First-principles data

crystal  case  functional  remark  result
interstitial Si near the interface of SiO2 on Si(001) (model 3)  5.4 Å into the Si from interface 1, bonded to 4 Si at charge +2, bonded to 4 Si at charge -1, Fermi level at the VBM of Si, against Si  r²SCAN  one site in one model; its depth differs with its charge; not checked against measurements  formation energy of the defect with charge q = +2 3.29 eV; formation energy of the defect with charge q = +1 3.64 eV
In vacancy near the interface of Al2O3 on an In-terminated InP(001) surface  3.5 Å into the InP from interface 1, the upper cation-terminated (001) face of InP against Al2O3, at a site bonded to 4 P, Fermi level at the VBM of InP, against tetragonal In  HISS  one site in one model; a hybrid's energy for a metal is a doubtful reference; not checked against measurements  formation energy of the defect with charge q = -2 6.45 eV; formation energy of the defect with charge q = -3 7.85 eV
AlH(CH3)(ads) on NiAl(110) (Al/Ni-terminated, precovered with Cp at 2.4 × 10¹⁴ cm⁻²)  1.64 nm² cell  optB88-vdW//rev-vdW-DF2  the same calculation in rev-vdW-DF2 missed its lab check on clean surfaces; the search may have missed a lower arrangement of the layer  formation energy from bulk Al and gaseous CH4 -0.57 eV
SiH2I adsorbed on Si-terminated C54-TiSi2(111) precovered with 4.4 CH3CH(CH3)O per nm²  1.36 nm² cell  optB88-vdW//rev-vdW-DF2  the same calculation in rev-vdW-DF2 missed its lab check on clean surfaces; the surface itself rearranges; the layer rearranges into a higher form than its reference, and a lower one may exist; the layer has a lower arrangement that the search missed; the search may have missed a lower arrangement of the layer  ΔE_f (vs. SiH4(g), HI(g), H2(g)) -0.62 eV; weakening of adsorption relative to the clean surface (positive if weaker) 0.84 eV
CH3NC(CH2)NCH2 adsorbed on Al/Cu-terminated θ-CuAl2 (101) slab  -  optB88-vdW//rev-vdW-DF2  the same calculation in rev-vdW-DF2 missed its lab check  ΔE_f (vs. CH4(g), NH3(g), H2(g)) 3.80 eV
NH2 adsorbed on (110)-oriented, Al/Co-terminated CoAl after prior adsorption of 6.6 Al(CH3) per nm²  0.91 nm² cell  optB88-vdW//rev-vdW-DF2  the same calculation in rev-vdW-DF2 missed its lab check on clean surfaces; the layer rearranges into a higher form than its reference, and a lower one may exist  formation energy ΔE_f with respect to gaseous NH3 and H2 0.09 eV; weakening of adsorption relative to the clean surface (positive if weaker) 0.75 eV
B_i near the SiO2/Si3N4 interface  1.1 Å into the amorphous Si3N4 from interface 2, bonded to 1 N + 2 O at charge +3, bonded to 1 N + 1 O + 1 Si at charge -1, Fermi level at the VBM of amorphous Si3N4, against α-rhombohedral B  HISS  one site in one model; includes a wider rearrangement of the stack; its rebonding leaves an atom further out short of a bond; the defect moves or rebonds away from this site; not checked against measurements  formation energy of the defect with charge q = +2 -1.09 eV
TiCl on Al3Ti(110) with Al termination and an C precoverage of 10.7 per nm²  1.4 nm² cell  RPBE//rev-vdW-DF2  the same calculation in rev-vdW-DF2 missed its lab check on clean surfaces; the surface itself rearranges; an adsorbed state may be short-lived; the layer has a lower arrangement that the search missed; may include a further rebuilding of the surface  formation energy E_f with respect to solid titanium and gaseous HCl and H2 -3.50 eV
interstitial O near the interfaces of the Si(110)/SiO2/HfO2 stack  1.6 Å into the amorphous HfO2 from interface 3, the second interface of SiO2 with HfO2, bonded to 2 Hf + 1 O at charge 0, bonded to 3 Hf at charge -2, Fermi level at the VBM of Si, against O2 molecules  HISS  one site in one model; the defect moves or rebonds away from this site; not checked against measurements  formation energy of the defect with charge q = -2 0.47 eV
atomic H adsorbed on Mo(321) precovered with 16.2 B per nm²  1.11 nm² cell  optB88-vdW//rev-vdW-DF2  the same calculation in rev-vdW-DF2 missed its lab check on clean surfaces; the search may have missed a lower arrangement of the layer  E_form (ref. H2(g)) -0.58 eV; weakening of adsorption relative to the clean surface (positive if weaker) 0.17 eV
H_i near a-Al2O3 on β-Ga2O3(-201)  5.0 Å into the β-Ga2O3 from interface 2, bonded to 1 O at charge +1, bonded to 2 Ga at charge -1, Fermi level at the VBM of β-Ga2O3, against H2 molecules  HSE  one site in one model; not checked against measurements  formation energy of the defect with charge q = +1 -3.07 eV; formation energy of the defect with charge q = -1 5.46 eV
germanium on the silicon site near the interface of a-SiO2 on a-InGaZnO4  0.2 Å into the amorphous SiO2 from interface 2, at a site bonded to 4 O, Fermi level at the VBM of amorphous InGaZnO4, against Ge and Si  r²SCAN  one site in one model; not checked against measurements  formation energy of the defect with charge q = 0 3.60 eV
HCOO adsorbed on Ru(10-15) precovered with 1.8 acac per nm²  1.69 nm² cell, acac: acetylacetonate  rev-vdW-DF2  this method missed its lab check on clean surfaces  ΔE_f (vs. H2O(g), CH4(g), H2(g)) -0.13 eV
HCO adsorbed on Rh(211) precovered with 2.8 CH2CHCH2 per nm²  1.07 nm² cell  optB88-vdW//rev-vdW-DF2  the same calculation in rev-vdW-DF2 missed its lab check on clean surfaces; an adsorbed state may be short-lived  ΔE_f (vs. CH4(g), H2O(g), H2(g)) 1.18 eV; weakening of adsorption relative to the clean surface (positive if weaker) 0.13 eV
Al(CH3)Cl* on Al/Cu-terminated η2-CuAl(001), Miller indices in the b < c < a setting  -  RPBE//rev-vdW-DF2  the same calculation in rev-vdW-DF2 missed its lab check  ΔE_form (ref. Al(s), CH4(g), HCl(g), H2(g)) -0.97 eV
adsorbed C2 on Al-terminated Ni2Al3(10-11)  -  rev-vdW-DF2  this method missed its lab check  formation energy ΔE_f with respect to gaseous CH4 and H2 3.47 eV
Mo(CO)5 adsorbed on Si-terminated Mo5Si3(110)  -  rev-vdW-DF2  this method missed its lab check; a ligand is bound by another atom than usual  ΔE_form (ref. Mo(s), CH4(g), H2O(g), H2(g)) 7.63 eV
SiH2Cl on CH3-covered, Si-terminated TaSi2(10-12) (CH3 coverage 7.9 nm⁻²)  1.53 nm² cell  rev-vdW-DF2  this method missed its lab check on clean surfaces; the surface itself rearranges; the layer has a lower arrangement that the search missed  ΔE_f (vs. SiH4(g), HCl(g), H2(g)) -1.49 eV; weakening of adsorption relative to the clean surface (positive if weaker) 0.27 eV
O vacancy close to the GaN(0001)/Al2SiO5 interface  2.6 Å into the amorphous Al2SiO5 from interface 1, the Ga face, (0001), of GaN against Al2SiO5, at a site bonded to 2 Si, Fermi level at the VBM of GaN, against O2 molecules  HSE  one site in one model; a nearby site is lower; a lower state of another sort isn't counted; not checked against measurements  formation energy of the defect with charge q = 0 5.49 eV
aluminum on the gallium site near the interface of a-HfO2 on a-InGa3Zn2O8  0.6 Å into the amorphous InGa3Zn2O8 from interface 2, at a site bonded to 4 O, Fermi level at the VBM of amorphous InGa3Zn2O8, against fcc Al and α-Ga  HISS  one site in one model; a hybrid's energy for a metal is a doubtful reference; not checked against measurements  formation energy of the defect with charge q = 0 -2.88 eV
oxygen vacancy near the a-ZrO2/a-Al2O3 interface  3.2 Å into the amorphous ZrO2 from interface 1, at a site bonded to 3 Zr, Fermi level at the VBM of amorphous ZrO2, against O2 molecules  r²SCAN  one site in one model; a lower structure may be missing; not checked against measurements  formation energy of the defect with charge q = +2 -1.35 eV
SiH2Cl adsorbed on Ru/Si-terminated CsCl-type RuSi(110) precovered with 3.1 PF3 per nm²  0.97 nm² cell  RPBE//rev-vdW-DF2  the same calculation in rev-vdW-DF2 missed its lab check on clean surfaces  ΔE_f (vs. SiH4(g), HCl(g), H2(g)) -1.07 eV; weakening of adsorption relative to the clean surface (positive if weaker) 0.44 eV
near-interface H interstitial in SiO2/Ge(001)  1.0 Å into the amorphous SiO2 from interface 2, bonded to 1 O at charge +1, bonded to 1 O at charge -1, Fermi level at the VBM of Ge, against H2 molecules  HISS  one site in one model; the H stays a proton, with its electrons on the stack's own atoms; not checked against measurements  formation energy of the defect with charge q = 0 0.65 eV
Cl_i in a-In-Zn-O (In:Zn = 2:1)  mean over sites, Fermi level at the conduction band minimum, against ½Cl2  HSE  a learned potential made the glass; not checked against measurements  formation energy at charge -1 -0.47 eV
Ta(CH3OH)(CH3O)3(NH)(ads) on nitrogen-terminated ε-TaN(10-11)  -  r2SCAN+rVV10//rev-vdW-DF2  the same calculation in rev-vdW-DF2 missed its lab check  formation energy referenced to solid Ta and gas-phase CH4, H2O, NH3 and H2 -3.05 eV
C vacancy near the 4H-SiC/nitrided SiO2 interface, polar faces  3.2 Å into the 4H-SiC from interface 2, the C face, (000-1), of 4H-SiC against nitrided SiO2, at a site bonded to 4 Si, Fermi level at the VBM of 4H-SiC, against graphite  r²SCAN  one site in one model; includes a wider rearrangement of the stack; involves a charge that breaks a bond of the interface's own; not checked against measurements  formation energy of the defect with charge q = -1 5.21 eV; formation energy of the defect with charge q = -2 7.95 eV
hafnium on the gallium site near the interface of a-Al2O3 on a-InGaZnO4  0.4 Å into the amorphous InGaZnO4 from interface 2, at a site bonded to 5 O, Fermi level at the VBM of amorphous InGaZnO4, against hcp Hf and α-Ga  HSE  one site in one model; a hybrid's energy for a metal is a doubtful reference; not checked against measurements  formation energy of the defect with charge q = +1 -7.47 eV
COOH on Ir(211) at an initial Cp coverage of 1.6 nm⁻²  1.82 nm² cell  RPBE//rev-vdW-DF2  the same calculation in rev-vdW-DF2 missed its lab check on clean surfaces  ΔE_f (vs. H2O(g), CH4(g), H2(g)) 1.30 eV
Ru(CH3C(O)CHC(CH2)O)(acac) adsorbed on Al/Ru-terminated RuAl(110)  acac: acetylacetonate  rev-vdW-DF2  this method missed its lab check  ΔE_form (ref. Ru(s), CH4(g), H2O(g), H2(g)) 9.23 eV
silicon on the aluminum site near the interface of a-Al2O3 on a-SiO2  4.9 Å into the amorphous Al2O3 from interface 2, at a site bonded to 5 O, Fermi level at the VBM of amorphous Al2O3, against Si and fcc Al  HSE  one site in one model; includes a wider rearrangement of the stack; not converged with the cell's size; a hybrid's energy for a metal is a doubtful reference; not checked against measurements  formation energy of the defect with charge q = -1 7.93 eV
interstitial H in amorphous In-Sb oxide (In:Sb = 5:1)  mean over sites, Fermi level at the conduction band minimum, against ½H2  HISS  a learned potential made the glass; not checked against measurements  formation energy at charge +1 -0.92 eV; defect formation energy for q = -1, with only the hydride counted at q = -1 1.26 eV
C2H5 adsorbed on Si-terminated HfSi(210) (axes b < c < a)  -  rev-vdW-DF2  this method missed its lab check  formation energy ΔE_f with respect to gaseous CH4 and H2 1.13 eV